First-principles data

formula & case & method & ΔH_sol(Bi on Si site) [eV] & ΔH_sol(Bi on Si site) at saturation [eV] & relaxation volume of Bi on the Si site [Å³] \\
\hline
orthorhombic palladium monosilicide & dilute Bi impurity & DFT-LDA & 1.74 & 1.74 & 13.5 \\